Computed values

At the DFT (r2SCAN) level, hexagonal SrPdZn [P-6m2, No. 187] shows a phonon contribution to the basal-plane electrical resistivity at room temperature of 8.161 uOhm cm, a phonon-limited resistivity along the c axis at room temperature of 19.94 uOhm cm, a λ of 0.251 and an electronic mean free path ℓ at room temperature of 14.82 nm.